Computed values

Q: What does DD-RSH-CAM give for the O vacancy in orthorhombic LaGaO3 (site 8d at 0.23 0.54 0.73) (remark: further charges may be stable)?
A: The (2+/+) defect level above the top of the valence band is 3.94 eV, the (2+/+) defect level below the bottom of the conduction band is 2.53 eV, the (+/0) defect level above the top of the valence band is 4.17 eV, the (+/0) defect level below the bottom of the conduction band is 2.31 eV, the (0/2-) defect level above the top of the valence band is 6.01 eV and the (0/2-) defect level below the bottom of the conduction band is 0.46 eV.

Q: What does r²SCAN with HSE06 band edges give for Mg vacancy in MgGa2GeN4 (I-42m)?
A: The zero-phonon line for electron capture in charge state -1 is 1.45 eV, the d_FC (electron capture, initial charge state -1) is 0.59 eV, the avg. phonon energy (e⁻ capture at q = -1) is 60 meV, the Huang–Rhys factor (lower bound) for electron capture in the -1 charge state is 9.9, the classical NMP barrier (e⁻ capture, initial charge state -1) is 0.31 eV and the emission peak energy for radiative electron capture in charge state -1 is 0.86 eV.

Task: estimate the r2SCAN result for the (001) surface plane of Ti3Pt4Bi2Sb2 (I-42m) (outermost layer a half-occupied layer of TiBi2, subsurface 2 Pt).
Answer: electron work function 4.17 eV

Task: estimate the r²SCAN+rVV10 result for the (001) surface plane of ZnIn2SnSb4 (I-42m) (outermost layer a half-occupied layer of In, subsurface 2 Sb).
Answer: γ_surf 0.74 J/m2